DFT results

compound	symmetry	system	method	remark	result
bixbyite diindium trioxide	-	Zr-Ga pair (Zr<sub>In</sub>–Ga<sub>In</sub>), charge +1, on the In site with 6 O at 2.18 Å and the In site with 6 O at 2.13 to 2.23 Å	r2SCAN	such values missed their lab check, which had only other elements	initial-state In 3d binding-energy shift from the perfect crystal (one atom 2.8 Å from the defect's centre) 0.39 eV; initial-state In 3d binding-energy shift from the perfect crystal (one atom 3.8 Å from the defect's centre) 0.27 eV; initial-state In 3d binding-energy shift from the perfect crystal (one atom 3.9 Å from the defect's centre) 0.45 eV; initial-state In 3d binding-energy shift from the perfect crystal (one atom 4.5 Å from the defect's centre) 0.22 eV; initial-state In 3d binding-energy shift from the perfect crystal (one atom 4.6 Å from the defect's centre) 0.23 eV; initial-state In 3d binding-energy shift from the perfect crystal (one atom 5.3 Å from the defect's centre) 0.41 eV
zinc-blende InP	F-43m	Cd on In's site next to Sn on In's site, charge 0	r2SCAN	such values missed their lab check, which had only other elements; one k-point can split like atoms by about 0.3 eV	initial-state In 3d binding-energy shift from the perfect crystal (mean over 2 atoms 5.5 Å from the defect's centre, the lower in value of 2 sorts there) -0.13 eV; initial-state In 3d binding-energy shift from the perfect crystal (mean over 2 atoms 5.5 Å from the defect's centre, the higher in value of 2 sorts there) 0.14 eV; initial-state In 3d binding-energy shift from the perfect crystal (one atom 6.2 Å from the defect's centre) -0.12 eV